DFT-PBE gives TiCo2Pd (space group P4mm) (on the lattice of MnCo2Pd) a near-Fermi-level density of states (DOS, window half-width ≈ 0.2 eV) of 1.157 states/eV per atom, an average electron speed at the Fermi level of 2.068 10⁵ m/s, a spin polarization near the Fermi level of -26.74 % and a largest on-site spin moment of 1.808 μ_B.

DFT-PBE predicts that AlAsBN (space group Pmm2) has a near-Fermi-level density of states (DOS, window half-width ≈ 0.2 eV) of 0.201 states/eV per atom and an average electron speed at the Fermi level of 8.294 10⁵ m/s.

DFT-PBEsol predicts that CoHfF6 (space group Fm-3m) has a spin polarization near the Fermi level of -100 % and a largest on-site spin moment of 2.563 μ_B.

DFT-PBE predicts that TiTaGe4 (space group F222) (+0.5% biaxial strain in the (100) plane) has a longest center-to-vertex distance in the Ta coordination polyhedron of 2.923 angstrom and a strain perpendicular to the (100) plane of -0.287 %.